Simulation summary

With transition-state theory on PBEsol with r²SCAN+rVV10's prefactor, we obtain for a single Cu adatom on Cu(111) with a 3:1 Cu:Mg mixed surface layer (remark: not checked against measurements; the added element's arrangement is assumed; the prefactor is assumed, and may be tenfold off) a rate per path of the adatom exchange mechanism with a surface-layer atom at 25 °C of 0.0026 s⁻¹, a rate per path of the adatom exchange mechanism with a surface-layer atom at 100 °C of 3.1 s⁻¹, a rate per path of the adatom exchange mechanism with a surface-layer atom at 250 °C of 10000 s⁻¹ and a rate per path of the adatom exchange mechanism with a surface-layer atom at 400 °C of 910000 s⁻¹.